Task: estimate the r2SCAN result for an isolated Pd impurity in Co₃Ir₇ (C2/m).
Answer: solution energy of Pd 0.22 eV, solution enthalpy ΔH_sol of Pd at the solid solubility limit 0.26 eV and V(cell with one Pd solute) − V(pristine cell) 0.6 Å^3

Q: What does r2SCAN give for a dilute Pd solute in Hf3BN2 (Immm)?
A: The solution energy of Pd is 1.89 eV, the solution enthalpy ΔH_sol of Pd at the solid solubility limit is 3.10 eV and the V(cell with one Pd solute) − V(pristine cell) is 11.0 Å^3.

Q: What does r2SCAN give for an isolated Pd impurity in Co₃NiSi₈ (Pm3̄m)?
A: The solution energy of Pd is -0.61 eV, the solution enthalpy ΔH_sol of Pd at the solid solubility limit is 0.41 eV and the V(cell with one Pd solute) − V(pristine cell) is 7.7 Å^3.

Q: What does r2SCAN give for an isolated Pd impurity in V₂Mo₂C₃ (C2/m)?
A: The solution energy of Pd is 1.71 eV, the solution enthalpy ΔH_sol of Pd at the solid solubility limit is 1.81 eV and the V(cell with one Pd solute) − V(pristine cell) is 0.8 Å^3.

Q: What does r2SCAN give for an isolated Pd impurity in A15 Nb₃Si (Pm3̄n)?
A: The solution energy of Pd is -1.15 eV, the solution enthalpy ΔH_sol of Pd at the solid solubility limit is -0.16 eV and the V(cell with one Pd solute) − V(pristine cell) is 3.6 Å^3.

Task: estimate the r2SCAN result for a dilute Pd solute in Hf3ZrN2 (C2/m).
Answer: solution energy of Pd 1.20 eV, solution enthalpy ΔH_sol of Pd at the solid solubility limit 2.73 eV and V(cell with one Pd solute) − V(pristine cell) -3.0 Å^3